First-principles data

Formula, System, Theory, Remark, "Infrared band strength per cell, summed over the two in-plane axes [km/mol]"
α-cristobalite SiO2(101) with 4.9 single silanols per nm², "band of the O-H stretch of weakly hydrogen-bonded OH bonded to Hf and Si (one mode per cell) at the reacting site after the step Ga-O-H* + HfCl4 → Ga-O-HfCl3* + HCl (earlier: GaMe3 binds at O-H and loses Me as CH4, then H2O replaces the grafted group's Me with OH, releasing CH4 (twice)), 1.6 nm² cell", PBEsol, "not checked against measurements; another conformer than in r2SCAN+rVV10; the product may have lower forms; rough, from few k-points", 330